otherwise H-terminated Si(110), reaction SnH4(g) → SnH3* + H* (dissociative adsorption) at two bonded surface atoms (bare Si and bare Si), 1.25 nm² supercell by transition-state theory on HSE06-D3(BJ)//r2SCAN+rVV10 with a ωB97M-V cluster correction (remark: r2SCAN+rVV10 missed its lab check on barriers) -> log10 of the rate constant of crossing the barrier in s⁻¹ (from the adsorbed state, 1000 °C) 11.6
Si(001) 2×1 surface with the first layer replaced by Ge, without co-adsorbates, reaction SiH2Cl* → SiH2* + Cl* (decomposition of an adsorbed fragment; the group's Cl moves to a surface Ge atom that is three or more bonds from its site, and its Si atom bonds to a surface Ge atom that is two bonds from its site) at the two atoms of one dimer (Ge-SiH2Cl and Ge-Cl), 2.36 nm² supercell by transition-state theory on r2SCAN+rVV10 (remark: this method missed its lab check on barriers; a state with two lone dangling bonds may have a lower, spin-polarized form) -> log10 of the rate constant of crossing the barrier in s⁻¹ (400 °C) 5.4, log10 of the rate constant of crossing the barrier in s⁻¹ (600 °C) 6.9, log10 of the rate constant of crossing the barrier in s⁻¹ (800 °C) 7.8, log10 of the rate constant of crossing the barrier in s⁻¹ (1000 °C) 8.4
amorphous SiO2 with an areal OH density of 4.1 groups/nm², reaction O-H* + O-HfI3* → (O)2HfI2* + HI (later ligand exchange; following O-H* + HfI4 → O-HfI3* + HI; the grafted Hf is bonded to one O and one OH of the surface), 1.45 nm² supercell by transition-state theory on rev-vdW-DF2//r2SCAN+rVV10 (remark: r2SCAN+rVV10 missed its lab check on barriers; one patch of a glass that a learned potential made; the products lie above the transition state) -> log10 of the rate constant of crossing the barrier in s⁻¹ (100 °C) 8.2, log10 of the rate constant of crossing the barrier in s⁻¹ (200 °C) 9.3, log10 of the rate constant of crossing the barrier in s⁻¹ (300 °C) 10.0, log10 of the rate constant of crossing the barrier in s⁻¹ (400 °C) 10.5